| Formula | Space group | Functional | Result |
|---|---|---|---|
| GaInAu | F$\bar{4}$3m | r2SCAN meta-GGA | interband contribution to ε$_2$ at 3 eV 8.0; interband contribution to ε$_2$ at 5 eV 4.1 |
| Ti6WRu5 | Immm | r2SCAN meta-GGA | avg. Im ε$_{inter}$ for λ from 800 to 2500 nm 19 |
| ULi$_8$Se$_6$ | R$\bar{3}$ | r2SCAN meta-GGA | average Bader volume of Li 3.8 Å³; average Bader volume of U 20.6 Å³; average Bader volume of Se 41.6 Å³ |
| In$_2$ZrMg | Cmmm | r2SCAN meta-GGA | (ρλ)_max (worst transport axis) 25.4 ×10⁻¹⁶ Ω m² |
| Li2Mo3S4 | P1 | r2SCAN meta-GGA | hole effective mass along a direction 3° from [111] 1.8 m_0; hole effective mass along a direction 20° from [01$\bar{1}$] 2.8 m_0; hole effective mass along a direction 9° from [1$\bar{1}$0] 4.3 m_0 |
| Cu$_8$Pt$_3$ | C2/m | r2SCAN meta-GGA | C$_{abs}$/V of a small sphere in water (400–700 nm) 19 μm²/μm³; C$_{abs}$/V of a small sphere in water (700–1350 nm) 4.3 μm²/μm³ |
| γ-sulfur | - | r2SCAN+rVV10 | average S Bader charge 0.00 e |
| GaHgTi$_4$N$_2$ | P$\bar{6}$m2 | r2SCAN meta-GGA | (ρλ)_max (worst transport axis) 49.0 ×10⁻¹⁶ Ω m² |
| InRhCa | Pnma | r2SCAN meta-GGA | nearest-neighbour Rh–In distance 2.72 angstrom; nearest-neighbour Ca–Rh distance 3.09 angstrom |
| AuAgBa$_4$O$_6$ | Cmcm | r2SCAN meta-GGA | Ag 4d orbital occupancy per atom 9.7; Ag 4d-band center vs. VBM (occupied states) -3.03 eV; Ba 5p orbital occupancy per atom 5.9; Ba 5p-band center vs. VBM (occupied states) -11.38 eV; Au 5d orbital occupancy per atom 8.8; Au 5d-band center vs. VBM (occupied states) -4.53 eV |
| NiCr2V3(PO4)6 | P1 | r2SCAN+U | E$_{VBM}$ − E$_{VBM}$(opposite spin) 0.02 eV; conduction band edge splitting ΔE$_c$ between spin channels 0.30 eV |
| ScPd8Ga2 | C2/m | r2SCAN meta-GGA | g(E$_F$) 0.39 per eV per atom |
| Al$_4$Ga$_3$CuSr$_2$ | P$\bar{4}$m2 | r2SCAN meta-GGA | interband contribution to ε$_2$ at 3 eV 22; interband contribution to ε$_2$ at 5 eV 5.6 |
| SrCu$_4$TiO$_{17}$P$_4$ | P42$_1$2 | r2SCAN+U | total magnetic moment per atom 0.0 Bohr magnetons per atom |
| CaEuCN$_2$Cl$_2$ | Cm | r2SCAN meta-GGA | nearest-neighbour C–N distance 1.23 angstrom; nearest-neighbour Ca–N distance 2.47 angstrom; nearest-neighbour Eu–N distance 2.55 angstrom; nearest-neighbour Ca–Cl distance 2.90 angstrom |
| ReCaBaN$_3$ | P6$_3$/mmc | r2SCAN meta-GGA | formation energy per atom -1.0 eV/atom |